First-principles data

According to r2SCAN+rVV10, the MoNiB₂ (010) surface [P2₁/m, monoclinic] (d_slab = 4.5 Å) has an E_surf of 3.56 J m⁻².
According to DFT (LDA), the CoCu₂Al₄ (11-20) surface [R-3m, rhombohedral] (d_slab = 6.9 Å) (remark: doubtful: it includes the strain energy of another functional's geometry) has an E_surf of 1.60 J m⁻².
At the DFT-HSE06 level, the Ru₂CoCuAl₄ (110) surface [P4mm, tetragonal] (d_slab = 8.4 Å) (remark: doubtful: it includes the strain energy of another functional's geometry) shows an E_surf of 2.00 J m⁻².
According to DFT-PBEsol, the Hf₃Ni₂Zn₉ (001) surface [Immm, orthorhombic] (d_slab = 10.9 Å) has an E_surf of 1.59 J m⁻².
According to DFT (LDA), the Zr₂IrP (001) surface [P2₁/m, monoclinic] (d_slab = 21.2 Å) (remark: doubtful: it includes the strain energy of another functional's geometry) has an E_surf of 2.19 J m⁻².
At the DFT (LDA) level, the lead sesquioxide (001) surface [P2₁/c, monoclinic] (d_slab = 14.4 Å) (remark: doubtful: it includes the strain energy of another functional's geometry) shows an E_surf of 0.91 J m⁻².
According to HSEsol, the Sc₂Se₂Te (100) surface [Immm, orthorhombic] (d_slab = 5.9 Å) (remark: doubtful: it includes the strain energy of another functional's geometry) has an E_surf of 1.04 J m⁻².
At the SevenNet-0 (machine-learned potential) level, the Mg₄Pt₂GaGe (11-20) surface [P-6m2, hexagonal] (d_slab = 8.7 Å) shows an E_surf of 0.78 J m⁻².
At the WC level, the Cd₄ZnSTe₄ (11-20) surface [R3m, rhombohedral] (d_slab = 8.9 Å) (remark: doubtful: it includes the strain energy of another functional's geometry) shows an E_surf of 0.23 J m⁻².
At the DFT-PBEsol level, the BaIn₄Bi₂ (100) surface [P4₂/mnm, tetragonal] (d_slab = 9.1 Å) shows an E_surf of 0.42 J m⁻².
At the DFT-r2SCAN level, the Y₂SnC (11-20) surface [P6₃/mmc, hexagonal] (d_slab = 7.2 Å) shows an E_surf of 1.15 J m⁻².
At the r2SCAN+rVV10 level, the Sc₆TaO₁₂ (10-11) surface [R-3, rhombohedral] (d_slab = 11.8 Å) (remark: doubtful: the cells may differ in a second way, such as a distortion that only some of them made, so their differences needn't come from the stated change) shows an E_surf of 1.56 J m⁻².